First-principles data

1. CrGe$_{2}$ in P6$_{2}$22, No. 180, in the CrSi$_{2}$ lattice: TASK theoretical VBM–CBM gap 0.5 eV
2. Ti4CoNi8Al3 in P4/mmm, at 8 GPa: DFT (PBEsol) volume 12 Å3/atom
3. Sc$_{4}$Ru$_{3}$Pd in I4$_{1}$/amd, No. 141: PET-MAD-S 1.6 (machine-learned potential) ΔH$_{f}$ -0.7 eV/atom
4. PbHgTe$_{2}$ in P4/mmm, No. 123: DFT (PBEsol) volume 29 Å3/atom
5. CdGa$_{4}$S$_{7}$ in C2/c, No. 15: DFT (PBEsol) electron band mass 0.17 m_0
6. SO$_{2}$ (sulfurous anhydride) in Aea2, No. 41, at 2 GPa: r2SCAN+D3(BJ) hole conductivity effective mass (directional harmonic mean) 1.591 m_0
7. In$_{5}$GaAs$_{3}$Sb$_{3}$ in Pmm2, No. 25: rSCAN (remark: doubtful: it includes the strain energy of another functional's geometry) ΔH$_{f}$ -0.3 eV/atom
8. Ir$_{2}$VAl in Fm$\bar{3}$m, No. 225: DFT (LDA) ΔH$_{f}$ -0.5 eV/atom
9. ordered Ga$_{0.5}$Al$_{0.5}$Bi in Ama2, No. 40: hybrid DFT (HSE06) (remark: doubtful: it includes the strain energy of another functional's geometry) total-energy difference E − E(ordered I$\bar{4}$2d) -1.576 meV/atom
10. KReBr6 in R-3: DFT (LDA) theoretical VBM–CBM gap 0.0 eV
11. Na$_{2}$Pt$_{4}$SeS$_{5}$ in Cm, No. 8: r2SCANh theoretical VBM–CBM gap 1.7 eV
12. Ta6FeBi2 in P-62m: DFT (PBEsol) crystal density 15.63 g/cc, mean nearest-neighbour (NN) spacing 2.673 angstrom, lattice constant a 7.470 angstrom, unit-cell parameter c 3.429 angstrom, mean Bi-site bond distance (CN = 9) 2.913 angstrom